DFT results

Compound  Case  Functional  Remark  Result
missing O atom with N added, near the boundary of amorphous HfO2 on amorphous InGa3Zn2O8  0.1 Å into the amorphous HfO2 from interface 2  r2SCAN  one site in one model; one charge is only metastable; the glass itself may hold the carrier; includes a wider rearrangement of the stack; the same calculation in HSE06 missed its lab check  Et − Ev (+1/0), a-InGa3Zn2O8 1.93 eV
V_O defect in the interface region of a-Al2O3 on a-InGa3Zn2O8  1.6 Å into the amorphous InGa3Zn2O8 from interface 2, at a site bonded to 1 Ga + 2 Zn  HISS  one site in one model; one charge is only metastable; the glass itself may hold the carrier; includes a wider rearrangement of the stack; a lower structure may be missing; the same calculation in HSE06 missed its lab check  Et − Ev (+2/0), a-InGa3Zn2O8 4.34 eV